## an O vacancy with added H near the interface of amorphous SiO2 on amorphous InGaZnO4, 3.1 Å into the amorphous InGaZnO4 from interface 2
r2SCAN results
remark: one site in one model; a lower structure may be missing; the passivant doesn't stay bonded at the defect; its depth differs with its charge; not checked against measurements
E_bind of H (isolated-atom reference, positive = stable against loss of the atom), same charge +2 with and without the atom: 2.63 eV

## missing O atom with H added, near the boundary of amorphous La2O3 on amorphous SiO2, 1.8 Å from interface 1 on the amorphous La2O3 side
HISS results
remark: one site in one model; a nearby site is lower; a lower state of another sort isn't counted; not checked against measurements
E_bind of H (isolated-atom reference, positive = stable against loss of the atom), same charge +1 with and without the atom: 3.60 eV

## an N vacancy with added H near the interface of Si3N4 on the polar faces of Al0.25Ga0.75N, 1.4 Å into the Al0.25Ga0.75N from interface 1, the metal face, (0001), of Al0.25Ga0.75N against Si3N4
HSE06 results
remark: one site in one model; not checked against measurements
E_bind of H (isolated-atom reference, positive = stable against loss of the atom), same charge 0 with and without the atom: 2.32 eV
E_bind of H (isolated-atom reference, positive = stable against loss of the atom), same charge -1 with and without the atom: 1.67 eV
energy cost of removing the bound H as a free atom with E_F at the conduction band edge of Al0.25Ga0.75N: 2.08 eV

## an O vacancy with added H near the interface of amorphous HfO2 on amorphous SiO2, 0.8 Å into the amorphous SiO2 from interface 1
HISS results
remark: one site in one model; not checked against measurements
E_bind of H (isolated-atom reference, positive = stable against loss of the atom), same charge +1 with and without the atom: 3.50 eV
E_bind of H (isolated-atom reference, positive = stable against loss of the atom), same charge 0 with and without the atom: 0.34 eV
energy required to remove the H atom to a free atom, with the Fermi level at midgap of amorphous HfO2: 2.38 eV

## O on N's site with added H near the interface of Al2O3 on Al0.25Ga0.75N(0001), depth 3.6 Å in the Al0.25Ga0.75N, Ga-polar (0001) face against Al2O3, interface 1
HISS results
remark: one site in one model; not checked against measurements
E_bind of H (isolated-atom reference, positive = stable against loss of the atom), same charge 0 with and without the atom: 2.38 eV
binding energy relative to an isolated H atom (positive if bound) with the Fermi level at the valence band maximum of Al0.25Ga0.75N: 3.24 eV
E_bind(H) (isolated-atom reference, exothermic positive, E_F at midgap of Al0.25Ga0.75N): 0.95 eV
energy cost of removing the bound H as a free atom with E_F at the conduction band edge of Al0.25Ga0.75N: 1.81 eV

## an S vacancy with added H near the interface of amorphous HfO2 on monolayer WS2, 1.5 Å into the monolayer WS2 from interface 1
HSE06+D3(BJ) results
remark: one site in one model; the passivant doesn't stay bonded at the defect; its depth differs with its charge; not checked against measurements
E_bind of H (isolated-atom reference, positive = stable against loss of the atom), same charge 0 with and without the atom: 3.16 eV
E_bind of H (isolated-atom reference, positive = stable against loss of the atom), same charge -1 with and without the atom: 2.77 eV
binding energy (positive if bound) relative to a free H atom, Fermi level at the VBM of monolayer WS2: 4.52 eV
passivation energy relative to a free H atom (positive for binding), mid-gap Fermi level of monolayer WS2: 3.49 eV
passivation energy relative to a free H atom (positive for binding), E_F at the conduction-band edge of monolayer WS2: 2.77 eV

## V_O+H near the interface of the Hf0.5Zr0.5O2/SiO2/Si(001) stack, interface 2, first SiO2/Hf0.5Zr0.5O2 contact, 0.1 Å inside a-Hf0.5Zr0.5O2
HISS results
remark: one site in one model; not checked against measurements
dissociation energy to release a free H atom with the Fermi level at the CBM of Si (positive if bound): 2.26 eV

## S on As's site with added H near the interface of Al2O3 on As-terminated In0.5Ga0.5As(001), 4.0 Å into the In0.5Ga0.5As from interface 1, the upper As-terminated (001) face of In0.5Ga0.5As against Al2O3
HSE06 results
remark: one site in one model; its depth differs with its charge; not checked against measurements
binding energy relative to an isolated H atom (positive if bound) with the Fermi level at the valence band maximum of In0.5Ga0.5As: 1.78 eV